* V3Ni3Pt4Be2 (I-4m2): r2SCAN magnetization M 0.00 Bohr magnetons per atom
* Ba5(O2)4(OH)2 (C2): r2SCAN magnetization M 0.00 Bohr magnetons per atom
* orthorhombic Br1 Cl1 Pt1 (Pmn2₁, No. 31): r2SCAN+rVV10 magnetization M 0.00 Bohr magnetons per atom
* RuI3 (Pmmn): r2SCAN+rVV10 magnetization M 0.00 Bohr magnetons per atom
* cubic Fe2 S4 Si1 (Fd3̄m, No. 227): PBE magnetization M 0.00 Bohr magnetons per atom
* triclinic Cu3 O8 P2 (P1̄, No. 2): r2SCAN magnetization M 0.00 Bohr magnetons per atom
* inverse spinel MgIn₂S₄ (Imma, No. 74): r2SCAN magnetization M 0.00 Bohr magnetons per atom
* orthorhombic Cr1 Li2 O4 Ti1 (Imma, No. 74): r2SCAN+rVV10 magnetization M 0.25 Bohr magnetons per atom
* orthorhombic Ag5 P1 Te4 (Cmc2₁, No. 36): r2SCAN+rVV10 magnetization M 0.00 Bohr magnetons per atom
* orthorhombic Ca2 I6 In1 Rb1 (Pmn2₁, No. 31): r2SCAN+rVV10 magnetization M 0.00 Bohr magnetons per atom
* monoclinic As1 F7 K2 (C2/m, No. 12): r2SCAN magnetization M 0.00 Bohr magnetons per atom
* KReCl6 (C2/c): r2SCAN magnetization M 0.25 Bohr magnetons per atom
* hexagonal I1 Na1 O6 Ra2 (P6₃/mmc, No. 194): r2SCAN magnetization M 0.00 Bohr magnetons per atom
* tetragonal Au1 F2 Tl1 (I4/mcm, No. 140): HSE06 magnetization M 0.00 Bohr magnetons per atom
* cubic F3 In1 Mg1 (Pm3̄m, No. 221): r2SCAN magnetization M 0.00 Bohr magnetons per atom
* tetragonal Cd1 K2 Si1 Te4 (I4̄2m, No. 121): r2SCAN+rVV10 magnetization M 0.00 Bohr magnetons per atom
* triclinic Bi4 O11 P2 (P1, No. 1): PBE magnetization M 0.00 Bohr magnetons per atom
* cubic RbClO₄: rev-vdW-DF2 magnetization M 0.00 Bohr magnetons per atom
* BiVO4 (Pmn21): PBE magnetization M 0.00 Bohr magnetons per atom
* rhombohedral Hf1 Mg1 O3 (R3c, No. 161): r2SCAN magnetization M 0.00 Bohr magnetons per atom
* NaCO3 (P21/c): r2SCAN (remark: the magnetic order is undecided) magnetization M 0.20 Bohr magnetons per atom
* orthorhombic B8 Ca1 La1 (Cmmm, No. 65): PBE magnetization M 0.00 Bohr magnetons per atom
* monoclinic Li2 Mn1 S4 Sn1 (Pc, No. 7): PBE magnetization M 0.00 Bohr magnetons per atom
* tetragonal ordered Cs₀.₅Li₁.₅CdSe₂ (I4̄m2, No. 119): r2SCAN magnetization M 0.00 Bohr magnetons per atom
* Ba2CoTaO6 (R3m): r2SCAN+U magnetization M 0.00 Bohr magnetons per atom
* monoclinic Eu2 Ge1 Se4 (P2₁, No. 4): r2SCAN magnetization M 2.00 Bohr magnetons per atom
* rhombohedral Ni9 Re1 Ti2 (R3̄m, No. 166): r2SCAN magnetization M 0.00 Bohr magnetons per atom
* PbAl2O4 (P1): PBE magnetization M 0.00 Bohr magnetons per atom
* trigonal Co1 Mn3 Ni2 Sb3 (P3m1, No. 156): r2SCAN magnetization M 1.25 Bohr magnetons per atom
* cubic Fe1 In4 Li1 O8 (F4̄3m, No. 216): r2SCAN+U magnetization M 0.00 Bohr magnetons per atom
* tetragonal Ba1 Fe2 Sb2 (I4/mmm, No. 139): r2SCAN+rVV10 magnetization M 0.00 Bohr magnetons per atom
* cubic Ac2 Al1 Co1 O6 (Fm3̄m, No. 225): r2SCAN magnetization M 0.00 Bohr magnetons per atom